{"formula": "Ti4N", "sg": "No. 65", "xc": "DFT (r2SCAN)", "theoretical density [g/cm^3]": 4.68, "E_hull (compound itself excluded from the hull) [meV per atom]": 32, "crystal binding energy relative to isolated atoms [eV per atom]": 5.54, "DOS(EF) [per eV per atom]": 0.51}
{"formula": "carbon dioxide phase I", "expt.": "density 1.563 g/cm³ (solid, dry ice)", "xc": "r2SCAN+rVV10", "theoretical density [g/cm^3]": 1.81, "E_hull (compound itself excluded from the hull) [meV per atom]": -217, "crystal binding energy relative to isolated atoms [eV per atom]": 5.85}
{"formula": "Zn2Ni(BC4N4)3(CN)4", "sg": "No. 156", "xc": "r2SCAN+rVV10", "theoretical density [g/cm^3]": 1.78, "E_hull (compound itself excluded from the hull) [meV per atom]": 607, "crystal binding energy relative to isolated atoms [eV per atom]": 5.65}
{"formula": "Sr17Cu18AuP18", "sg": "C2", "xc": "hybrid DFT (HSE06)", "theoretical density [g/cm^3]": 5.00, "E_hull (compound itself excluded from the hull) [meV per atom]": 22}
{"formula": "SrCu2O4", "sg": "I41/a", "xc": "r2SCAN+rVV10", "theoretical density [g/cm^3]": 5.59, "E_hull (compound itself excluded from the hull) [meV per atom]": -98, "crystal binding energy relative to isolated atoms [eV per atom]": 4.60}
{"formula": "ordered VTe0.0625Se0.9375", "sg": "No. 42", "xc": "DFT (r2SCAN)", "theoretical density [g/cm^3]": 5.89, "E_hull (compound itself excluded from the hull) [meV per atom]": 12, "crystal binding energy relative to isolated atoms [eV per atom]": 4.61}
{"formula": "KCuZnTe2", "sg": "I-4m2", "expt.": "KCuZnTe2 (tetragonal, I4/mmm): density 5.172 g/cm³ (X-ray density)", "xc": "r2SCAN+rVV10", "theoretical density [g/cm^3]": 5.30, "E_hull (compound itself excluded from the hull) [meV per atom]": 32, "crystal binding energy relative to isolated atoms [eV per atom]": 2.97}
{"formula": "Cu3GaSe4", "sg": "No. 121", "xc": "DFT (r2SCAN)", "theoretical density [g/cm^3]": 5.70, "E_hull (compound itself excluded from the hull) [meV per atom]": -1, "crystal binding energy relative to isolated atoms [eV per atom]": 3.48, "DOS(EF) [per eV per atom]": 0.71}
{"formula": "chalcopyrite copper gallium telluride", "expt.": "density 5.99 g/cm³ (chalcopyrite), cohesive energy 3.239 eV per atom (heat of atomization)", "xc": "DFT (r2SCAN)", "theoretical density [g/cm^3]": 5.90, "E_hull (compound itself excluded from the hull) [meV per atom]": -36, "crystal binding energy relative to isolated atoms [eV per atom]": 3.16}
{"formula": "HoRuSi2", "sg": "No. 11", "xc": "DFT (r2SCAN)", "theoretical density [g/cm^3]": 7.67, "E_hull (compound itself excluded from the hull) [meV per atom]": 9, "DOS(EF) [per eV per atom]": 0.38}
{"formula": "Bi3InS6", "sg": "P21/m", "case": "no spin", "xc": "r2SCAN+rVV10", "theoretical density [g/cm^3]": 6.12, "crystal binding energy relative to isolated atoms [eV per atom]": 3.39}
{"formula": "MnNi14Al", "sg": "No. 123", "xc": "DFT (r2SCAN)", "theoretical density [g/cm^3]": 8.67, "E_hull (compound itself excluded from the hull) [meV per atom]": 23, "crystal binding energy relative to isolated atoms [eV per atom]": 4.63, "DOS(EF) [per eV per atom]": 1.13}
{"formula": "NaZr4Se8", "sg": "No. 166", "xc": "r2SCAN+rVV10", "theoretical density [g/cm^3]": 4.97, "E_hull (compound itself excluded from the hull) [meV per atom]": -2, "crystal binding energy relative to isolated atoms [eV per atom]": 5.16, "DOS(EF) [per eV per atom]": 0.36}
{"formula": "η-Nb3Ni2Si", "xc": "DFT (r2SCAN)", "theoretical density [g/cm^3]": 8.12, "E_hull (compound itself excluded from the hull) [meV per atom]": 56, "crystal binding energy relative to isolated atoms [eV per atom]": 5.97, "DOS(EF) [per eV per atom]": 0.71}
{"formula": "Co10AlB3", "sg": "No. 225", "xc": "DFT (r2SCAN)", "theoretical density [g/cm^3]": 7.79, "E_hull (compound itself excluded from the hull) [meV per atom]": 65, "crystal binding energy relative to isolated atoms [eV per atom]": 5.09, "DOS(EF) [per eV per atom]": 0.92}
{"formula": "La6UO12", "sg": "R-3", "xc": "r2SCAN+rVV10", "theoretical density [g/cm^3]": 6.69, "E_hull (compound itself excluded from the hull) [meV per atom]": -39, "crystal binding energy relative to isolated atoms [eV per atom]": 7.22}
{"formula": "Cu7MgIn8Te16", "sg": "I-4", "xc": "HSEsol", "theoretical density [g/cm^3]": 5.89, "E_hull (compound itself excluded from the hull) [meV per atom]": 39}
{"formula": "Sr5PbNb36O96", "sg": "No. 5", "xc": "DFT (r2SCAN)", "theoretical density [g/cm^3]": 5.13, "E_hull (compound itself excluded from the hull) [meV per atom]": 16, "crystal binding energy relative to isolated atoms [eV per atom]": 6.68}
{"formula": "Mn2Fe3Al4", "sg": "No. 12", "xc": "DFT (r2SCAN)", "theoretical density [g/cm^3]": 5.52, "E_hull (compound itself excluded from the hull) [meV per atom]": 80, "crystal binding energy relative to isolated atoms [eV per atom]": 4.07, "DOS(EF) [per eV per atom]": 0.49}
{"formula": "Y2FeCrO6", "sg": "No. 14", "xc": "r2SCAN+U", "theoretical density [g/cm^3]": 5.70, "E_hull (compound itself excluded from the hull) [meV per atom]": 6}
{"formula": "WS5", "sg": "No. 63", "xc": "rev-vdW-DF2", "theoretical density [g/cm^3]": 4.67, "DOS(EF) [per eV per atom]": 0.49}
{"formula": "Hf11TiO12N8", "sg": "Pmm2", "xc": "DFT (r2SCAN)", "theoretical density [g/cm^3]": 8.74, "E_hull (compound itself excluded from the hull) [meV per atom]": 58, "crystal binding energy relative to isolated atoms [eV per atom]": 7.51}
{"formula": "alpha-CdSO4", "sg": "Pmn21", "expt.": "density 4.69 g/cm³ (rhombic)", "xc": "DFT (r2SCAN)", "theoretical density [g/cm^3]": 4.71, "E_hull (compound itself excluded from the hull) [meV per atom]": -92, "crystal binding energy relative to isolated atoms [eV per atom]": 4.10}
{"formula": "Sr2CrO5", "sg": "No. 12", "xc": "r2SCAN+U", "theoretical density [g/cm^3]": 3.95, "E_hull (compound itself excluded from the hull) [meV per atom]": 61}
{"formula": "γ-Ni2Zn11", "xc": "DFT (PBEsol)", "theoretical density [g/cm^3]": 8.21, "E_hull (compound itself excluded from the hull) [meV per atom]": -14, "DOS(EF) [per eV per atom]": 0.14}
{"formula": "CaCuSb", "sg": "P63/mmc", "xc": "r2SCAN+rVV10", "theoretical density [g/cm^3]": 5.43, "E_hull (compound itself excluded from the hull) [meV per atom]": -58, "crystal binding energy relative to isolated atoms [eV per atom]": 3.83, "DOS(EF) [per eV per atom]": 0.03}
{"formula": "YHf2B6", "sg": "No. 191", "xc": "DFT (r2SCAN)", "theoretical density [g/cm^3]": 8.93, "E_hull (compound itself excluded from the hull) [meV per atom]": -5, "crystal binding energy relative to isolated atoms [eV per atom]": 6.94, "DOS(EF) [per eV per atom]": 0.15}
{"formula": "PrHgTl", "sg": "P63/mmc", "xc": "DFT (r2SCAN)", "theoretical density [g/cm^3]": 11.07, "E_hull (compound itself excluded from the hull) [meV per atom]": -8, "DOS(EF) [per eV per atom]": 0.39}
{"formula": "Pb3Te2Br2", "sg": "No. 166", "xc": "r2SCAN+rVV10", "theoretical density [g/cm^3]": 7.10, "E_hull (compound itself excluded from the hull) [meV per atom]": 31, "crystal binding energy relative to isolated atoms [eV per atom]": 3.17}
{"formula": "Zr10Sb7", "sg": "No. 51", "case": "no spin", "xc": "DFT (r2SCAN)", "theoretical density [g/cm^3]": 7.68, "crystal binding energy relative to isolated atoms [eV per atom]": 5.15, "DOS(EF) [per eV per atom]": 0.677}
{"formula": "Ag18Bi5RhSe18", "sg": "No. 1", "xc": "r2SCAN+rVV10", "theoretical density [g/cm^3]": 7.74, "E_hull (compound itself excluded from the hull) [meV per atom]": 87, "crystal binding energy relative to isolated atoms [eV per atom]": 3.12}
{"formula": "CoNi3Si4", "sg": "No. 11", "xc": "DFT (r2SCAN)", "theoretical density [g/cm^3]": 6.11, "E_hull (compound itself excluded from the hull) [meV per atom]": 9, "crystal binding energy relative to isolated atoms [eV per atom]": 5.14, "DOS(EF) [per eV per atom]": 0.26}